Formula & Symmetry & System & Theory & Remark & Result \\
\hline
cubic InAu₄Sb & F-43m & - & PBEsol & - & volume 19.9 Å³/atom \\
triclinic HgCdMg₄Se₆ & P1 & - & HSE12 & - & mean electron mass 0.19 m_e \\
(100)-oriented tetragonal Sn₂BaGe₂ surface & I4/mmm & 7.4-Å-thick slab & HSEsol & doubtful & density of states within about 0.2 eV of the Fermi level 0.415 states/eV per atom \\
trigonal FeHf₆Te₂ & P31m & Cl(Te), 1/6 substitution & r²SCAN & - & substitution energy 1.51 eV \\
BaPtPdAl2 & Cmme & (110) surface, 6.7 Å film & r²SCAN & - & surface energy 0.87 J/m2 \\
WPd4 & I4/m & (001) surface, 5.7 Å film & PBEsol & doubtful: this method may have relaxed the cell to another structure than the given one & density of states within about 0.2 eV of the Fermi level 1.032 states/eV per atom \\
monoclinic Zn₃Cd₂MgO₆ & Pm & Zn(Cd)× (site 1 of 2), vs. pure elements, 24 atoms/cell & PET-OMat-S (machine-learned potential) & - & defect formation energy -0.98 eV \\
monoclinic Zr₂HfBa₃P₆ & C2/m & - & rev-vdW-DF2 & doubtful: it includes the strain energy of another functional's geometry & energy of mixing from BaZrP2 and BaHfP2 in the R-3m structure 0.807 meV/atom \\
tetragonal In₂YBa & P4/mmm & V(In)×, vs. pure elements, 32 atoms/cell & PBEsol & - & defect formation energy 1.41 eV \\
cubic GaAgSc₂ & Fm-3m & Pt(Ga), 1/8 substitution & r²SCAN & - & substitution energy -1.32 eV \\
(010)-oriented orthorhombic AgScTe₂O₈ surface & Cmmm & 7.1-Å-thick slab & mBEEF & - & electron affinity 6.03 eV \\
(010)-oriented orthorhombic ordered Sc₀.₅In₀.₅N surface & Pmma & 8.1-Å-thick slab & vdW-DF-cx & - & work function 3.57 eV \\
thortveitite-type In2Ge2O7 & C2/m & Cu substituting for Ge, 1 in 6 & r²SCAN & - & substitution energy 6.46 eV \\
monoclinic Ta₅Zr₃C₈ & C2/m & V(Zr)× (site 2 of 2), vs. pure elements, 48 atoms/cell & r²SCAN & - & defect formation energy 6.21 eV \\
orthorhombic MoVB₂ & Pmc2₁ & - & r²SCAN+SOC & - & energy of formation -0.72 eV/atom \\
(010)-oriented orthorhombic AlAg₂F₅ surface & Immm & 14.0-Å-thick slab & r²SCAN & - & ionization energy 7.10 eV \\